w-AlN, temperature: 500 / Boltzmann equation in r²SCAN / orientation-averaged phonon thermal conductivity at 500 K from r²SCAN Boltzmann transport calculations 160.58 W m⁻¹ K⁻¹ / smallest eigenvalue of the κ_L tensor at 500 K (r2SCAN-BTE) 149.87 W m⁻¹ K⁻¹ / ratio of maximum to minimum directional lattice thermal conductivity at 500 K from the Boltzmann transport equation with the r2SCAN functional 1.11 / mean relative phonon linewidth at 500 K (BTE, r2SCAN) 0.40 % / off-diagonal fraction κ_OD/κ_L at 500 K (BTE, r2SCAN) 0.00 %